DFT results

HSE06 hybrid DFT gives the (11-20) facet of Hg2STe2Zn in P3m1 (8.7 Å film) an electron affinity of 4.1 eV.

HSE12s gives the (010) facet of strontium tin sulfide (SrSnS2) in P21/m (4.1 Å film) an electron affinity of 2.3 eV.